AlGaSb₂ [No. 115], Ir incorporated on the Al sublattice (IrAl), atomically ordered alloy; HSE06 hybrid DFT; nearest-neighbour Ir–Sb distance, charge state +1 2.55 Å; Ir off-site displacement, q = +1 0.04 Å; nearest-neighbour Ir–Sb distance, charge state 0 2.54 Å; Ir off-site displacement, q = 0 0.24 Å; nearest-neighbour Ir–Sb distance, charge state -1 2.53 Å; Ir off-site displacement, q = -1 0.19 Å